With r2SCAN, we obtain for Ti4V5MnFe14Si8 in F-43m a volume of 11.3 Å³/atom. With r2SCANh, we obtain for Na2W2O7 (disodium ditungstate) in C2, #5 a static dielectric constant of 12.5. In the lab, Na2W2O7 (Cmce) shows a static permittivity of 8.1 (ceramic, microwave frequency). Calculations on ScZrN2 in P63/mmc with PBEsol yield a formation energy of -1.99 eV/atom. With r2SCAN+rVV10, we obtain for the (001) surface of GaSb (gallium(III) antimonide) in Pbam, #55 a surface energy of 0.59 J/m2. With PBEsol with the coupling to phonons, we obtain for Li2RuSi3 in P63/mmc, #194 a Sommerfeld coefficient γ of 17.88 mJ/(mol K²). Calculations on Ag2SiTe3 in Cc, #9 with r2SCAN+rVV10 yield a shear modulus of 16 GPa and a Young's modulus of 41 GPa. Calculations on the (105) surface of Ti2Ta2O9 in I41/amd with r2SCAN yield a surface energy of 1.10 J/m2. Calculations on CmVO4 in I41/amd with r2SCAN+U yield a formation energy of -3.10 eV/atom.